{"formula": "Hf₂Ir₂CoNiAl₂", "sg": "No. 115", "case": "-2% uniaxial strain parallel to [100]", "xc": "PBEsol", "magnetization M [μB/atom]": 0.12}
{"formula": "Cs₃FeS₄", "sg": "No. 139", "xc": "PBEsol", "remark": "not the ground state", "magnetization M [μB/atom]": 0.53}
{"formula": "K₂CaI₄", "sg": "No. 139", "xc": "LDA", "remark": "doubtful", "electron effective mass m* [m0]": 0.53}
{"formula": "CrMnPd₆", "sg": "No. 123", "xc": "LDA", "D(E) averaged from about 0.2 eV below to about 0.2 eV above E_F [states/eV per atom]": 1.280, "spin polarization ratio near the Fermi energy [%]": 44.39, "max. atomic spin moment m_s [Bohr magnetons]": 3.580}